α-cristobalite SiO2(101) slab bearing 4.9 single silanols (≡Si-OH) per square nanometer of surface, band of the Si-O stretch of OH bonded to Si (mixed with the motion of the slab's own bonds; 5 modes per cell) at the reacting site after the step O-HfCl3* + Me2NNH2 → O-HfCl2(NHNMe2)* + HCl (earlier: HfCl4 binds at O-H and loses Cl as HCl), computational cell 1.6 nm² in area by DFT (PBEsol) (remark: not checked against measurements; the product may have lower forms) -> integrated IR absorption intensity per cell, polarised along the surface normal 180 km/mol
bare ruthenium (0001) substrate, band of the skeletal bend at CH bonded to two C and Ru (mixed with the bend of CH bonded to two C and Ru; skeletal bend at Ru bonded to two C and 9 Ru; the higher in wavenumber of 2 such; one mode per cell) at the reacting site before the step C5H5* + H* → CpH (earlier: CpH dissociates at a bond to H), computational cell 1.0 nm² in area by DFT (PBEsol) (remark: not checked against measurements) -> integrated IR absorption intensity per cell, polarised along the surface normal 1.1 km/mol
bare iridium (111) substrate, band of the bend of CH bonded to two C and Ir (the 5th highest in wavenumber of 5 such; 3 modes per cell) at the reacting site before the step C5H5* + H* → CpH (earlier: CpH dissociates at a bond to H), computational cell 1.0 nm² in area by r2SCAN+rVV10 (remark: not checked against measurements) -> integrated IR absorption intensity per cell, polarised along the surface normal 20 km/mol
Si0.5Ge0.5(100)-(2×1), with one H on each dimer atom, band of the bend of GeH bonded to Ge and two Si (2 modes per cell) at the reacting site before the step Si-H* + HfCl4 → Si-HfCl3* + HCl, 1.2 nm² cell by DFT (PBEsol) (remark: not checked against measurements; one random arrangement of the alloy) -> integrated IR absorption intensity per cell, polarised along the surface normal 0.2 km/mol
bare (110) surface of InAs, band of the rock of CH3 bonded to Si (the highest in wavenumber of 3 such; 3 modes per cell) at the reacting site after the step SiMe3(NMe2) → SiMe3* + NMe2*, computational cell 1.6 nm² in area by DFT (PBEsol) (remark: not checked against measurements; the product may have lower forms; rough, from few k-points) -> IR band intensity per simulation cell (sum over both field directions parallel to the surface) 390 km/mol
hydroxylated hexagonal La2O3(0001) surface with 10.0 OH/nm², band of the O-H stretch of OH bonded to three La (3 modes per cell) at the reacting site after the step O-H* + MoO2Cl2 → O-MoO2Cl* + HCl, computational cell 1.2 nm² in area by rev-vdW-DF2 (remark: not checked against measurements; one of several forms of this termination; the product may have lower forms) -> integrated IR absorption intensity per cell, polarised along the surface normal 21 km/mol
β-Si3N4(0001) with 6.0 NH2 and 6.0 NH per nm², band of the scissor of NH2 bonded to Si (one mode per cell) at the reacting site before the step N-H* + B2H6 → N-B2H5* + H2, 1.5 nm² cell by DFT (PBEsol) (remark: not checked against measurements) -> integrated IR absorption intensity per cell, polarised along the surface normal 29 km/mol
H-saturated Si(100)-2×1 (two H per dimer, one on each Si), band of the antisymmetric Ru-C stretch of CH bonded to two C and Ru (mixed with the skeletal bend at CH bonded to two C and Ru; one mode per cell) at the reacting site after the step Si-H* + RuCp2 → Si-Ru(C5H5)* + CpH, computational cell 1.2 nm² in area by r2SCAN+rVV10 (remark: not checked against measurements; the product may have lower forms) -> integrated IR absorption intensity per cell, polarised along the surface normal 1.3 km/mol
TiN(111), with a full layer of NH in the places of the next N, band of the bend of NH bonded to three Ti (the 3rd highest in wavenumber of 3 such; 11 modes per cell), 0.9 nm² cell by DFT (PBEsol) (remark: not checked against measurements; an idealized termination) -> integrated IR absorption intensity per cell, polarised along the surface normal 0.0 km/mol
AlN(10-10), with one OH on each top Al and one H on each top N, band of the symmetric Hf-N stretch of N bonded to two C and Hf (mixed with the rock of CH3 bonded to N; symmetric N-C stretch of CH3 bonded to N; one mode per cell) at the reacting site after the step O-H* + Hf(NMe2)4 → O-Hf(NMe2)3* + HNMe2, 0.9 nm² cell by DFT (PBEsol) (remark: not checked against measurements; the product may have lower forms) -> integrated IR absorption intensity per cell, polarised along the surface normal 5.2 km/mol
hydroxylated α-Al2O3(0001) slab bearing 15.3 bridging OH per square nanometer of surface, band of the bend of OH bonded to two Al (mixed with the bend of OH bonded to two Al and Hf; the highest in wavenumber of 3 such; one mode per cell) at the reacting site before the step O-H* + (O)2HfCl2* → (O)3HfCl* + HCl (earlier: HfCl4 binds at O-H and loses Cl as HCl, then the grafted group loses Cl as HCl to another O-H), computational cell 1.4 nm² in area by DFT (PBEsol) (remark: not checked against measurements; rough, from few k-points) -> IR band intensity per simulation cell (sum over both field directions parallel to the surface) 22 km/mol
a-InGaZnO4 surface at a coverage of 6.9 OH/nm², band of the W-F stretch of F bonded to W (mixed with the bend of OH bonded to Ga and W; the higher in wavenumber of 2 such; one mode per cell) at the reacting site after the step O-H* + WF6 → O-WF5* + HF, computational cell 1.2 nm² in area by r2SCAN+rVV10 (remark: not checked against measurements; one small patch, and a learned potential made the glass; the product may have lower forms) -> integrated IR absorption intensity per cell, polarised along the surface normal 43 km/mol
bare copper (111) substrate, band of the C-H stretch of CH bonded to two C and Cu (4 modes per cell) at the reacting site after the step RuCp2 → Ru(C5H5)* + C5H5*, computational cell 0.9 nm² in area by r2SCAN+rVV10 (remark: not checked against measurements; the product may have lower forms) -> integrated IR absorption intensity per cell, polarised along the surface normal 0.2 km/mol
OH-terminated wurtzite ZnO(0001) (5.6 bridging OH nm⁻²), band of the Zn-O stretch of O bonded to Hf and Zn (mixed with the Zn-O stretch of OH bonded to Hf and Zn; one mode per cell) at the reacting site after the step O-H* + HfCl4 → O-HfCl3* + HCl, computational cell 1.1 nm² in area by rev-vdW-DF2 (remark: not checked against measurements; the slab has an unscreened polarization field; the product may have lower forms) -> integrated IR absorption intensity per cell, polarised along the surface normal 19 km/mol
H-saturated Ge(100)-2×1 (two H per dimer, one on each Ge), band of the bend of GeH bonded to three Ge (6 modes per cell) at the reacting site after the step Ge-H* + Hf(NMe2)4 → Ge-Hf(NMe2)3* + HNMe2, computational cell 1.3 nm² in area by DFT (PBEsol) (remark: not checked against measurements; the product may have lower forms) -> integrated IR absorption intensity per cell, polarised along the surface normal 0.9 km/mol
bare (10-10) surface of GaN, band of the antisymmetric Ga-N stretch of N bonded to three Ga and Mo (the 3rd highest in wavenumber of 3 such; one mode per cell) at the reacting site after the step MoO2Cl2 → MoO2Cl* + Cl*, computational cell 1.0 nm² in area by rev-vdW-DF2 (remark: not checked against measurements; the product may have lower forms) -> integrated IR absorption intensity per cell, polarised along the surface normal 13 km/mol